The (10-11) surface plane of RhPt2Sn4 (R-3m) (7.2 Å thick layer) was studied in r2SCAN+SOC (remark: doubtful: it includes the strain energy of another functional's geometry), where its E_surf equals 0.88 J m⁻².
The (10-10) surface plane of SrMgPt2Si2 (P-3m1) (11.0 Å thick layer) was studied in PET-OMAD-S (machine-learned potential), where its E_surf equals 1.53 J m⁻².
The (001) surface plane of EuGa (C2/m) (5.2 Å thick layer) was studied in PET-OMat-S (machine-learned potential), where its E_surf equals 0.48 J m⁻².
Within r2SCAN+SOC, the (110) surface of RuPdGa2 (P4/mmm) (10.8 Å film) is found to have an E_surf of 1.42 J m⁻².
Within TM, the (010) surface plane of Cd2HgSeTe2 (Cmc2_1) (3.9 Å thick layer) (remark: doubtful: it includes the strain energy of another functional's geometry) is found to have an E_surf of 0.23 J m⁻².
The (001) surface plane of Nb2VAu2 (I4/mmm) (22.8 Å thick layer) was studied in HSE06 (remark: doubtful: it includes the strain energy of another functional's geometry), where its E_surf equals 1.54 J m⁻².
Within PBEsol, the (010) surface of Zr3C2O (C2/m) (9.8 Å film) is found to have an E_surf of 2.46 J m⁻².
The (10-10) surface plane of Hf4CN3 (P-3m1) (10.9 Å thick layer) was studied in r2SCAN, where its E_surf equals 2.43 J m⁻².
The (100) surface plane of Mg3Ru (I4/mmm) (4.1 Å thick layer) was studied in r2SCAN, where its E_surf equals 0.90 J m⁻².
Within HSE03+SOC, the (10-11) surface of YScO3 (R-3) (4.5 Å film) (remark: doubtful: it includes the strain energy of another functional's geometry) is found to have an E_surf of 1.44 J m⁻².
The (11-20) surface plane of BaSrNCl (R3m) (11.8 Å thick layer) was studied in HSE12s (remark: doubtful: it includes the strain energy of another functional's geometry), where its E_surf equals 0.57 J m⁻².
Within r2SCAN+SOC, the (110) surface plane of ordered In0.5Ga0.5As (I-42d) (12.5 Å thick layer) (remark: doubtful: it includes the strain energy of another functional's geometry) is found to have an E_surf of 0.64 J m⁻².
The (001) surface plane of Ti2TaGe6 (C222) (13.5 Å thick layer) was studied in PBEsol, where its E_surf equals 1.79 J m⁻².
Within HSE06, the (100) surface of Mg2AgAlSe4 (I-42m) (14.9 Å film) is found to have an E_surf of 0.70 J m⁻².
The (101) surface plane of Ti2Ni2Ga (P4/mbm) (9.6 Å thick layer) was studied in HSE06 (remark: doubtful: it includes the strain energy of another functional's geometry), where its E_surf equals 2.11 J m⁻².
Within r2SCAN+SOC, the (11-20) surface plane of Sc3GeS2 (P-3m1) (7.4 Å thick layer) (remark: doubtful: it includes the strain energy of another functional's geometry) is found to have an E_surf of 1.30 J m⁻².
Within r2SCAN, the (10-10) surface plane of LuRhSn (P-62m) (6.5 Å thick layer) is found to have an E_surf of 1.52 J m⁻².
The (110) surface of Ni2CuSb (Fm-3m) (6.3 Å film) was studied in PBEsol, where its E_surf equals 1.24 J m⁻².
The (110) surface plane of TiPdZn2 (F-43m) (4.3 Å thick layer) was studied in optB88-vdW (remark: doubtful: it includes the strain energy of another functional's geometry), where its E_surf equals 1.42 J m⁻².
The (11-20) surface plane of SrMgAgZn (R3m) (4.7 Å thick layer) was studied in WC (remark: doubtful: it includes the strain energy of another functional's geometry), where its E_surf equals 0.87 J m⁻².
The (110) surface plane of PdAl4Si (I4_1/amd) (4.2 Å thick layer) was studied in r2SCAN, where its E_surf equals 1.19 J m⁻².
The (100) surface of LuCu2Si2 (I4/mmm) (7.7 Å film) was studied in PBEsol, where its E_surf equals 1.90 J m⁻².
Within r2SCAN, the (100) surface plane of MgGa2SiN4 (I-42m) (4.5 Å thick layer) is found to have an E_surf of 3.40 J m⁻².
The (010) surface plane of KAsF6 (C2/m) (7.7 Å thick layer) was studied in PBEsol, where its E_surf equals 0.05 J m⁻².
The (100) surface plane of LaYBC2 (I4mm) (9.4 Å thick layer) was studied in r2SCAN+SOC (remark: doubtful: the cell's symmetry or starting geometry may have kept it from a lower structure), where its E_surf equals 1.52 J m⁻².
Within r2SCAN, the (010) surface plane of Y6Bi5Te (C2/m) (6.6 Å thick layer) is found to have an E_surf of 1.12 J m⁻².
The (110) surface plane of La3AuGa2 (P4/mmm) (5.3 Å thick layer) was studied in rMS-RPBEl (remark: doubtful: it includes the strain energy of another functional's geometry), where its E_surf equals 0.73 J m⁻².
The (110) surface plane of Y5Ag (P4/mmm) (10.0 Å thick layer) was studied in SevenNet-0 (machine-learned potential), where its E_surf equals 0.65 J m⁻².
Within MACE-MPA-0 (machine-learned potential), the (101) surface plane of MoCo8 (I4/mmm) (12.7 Å thick layer) is found to have an E_surf of 2.69 J m⁻².
Within HSE06, the (101) surface plane of D1a WNi4 (6.0 Å thick layer) (remark: doubtful: it includes the strain energy of another functional's geometry) is found to have an E_surf of 3.06 J m⁻².
The (100) surface of Cu8Ge (I4/mmm) (15.3 Å film) was studied in PBEsol, where its E_surf equals 1.72 J m⁻².
The (11-20) surface of Cd3ZnS4 (R3m) (10.1 Å film) was studied in Stillinger-Weber (force field), where its E_surf equals 0.95 J m⁻².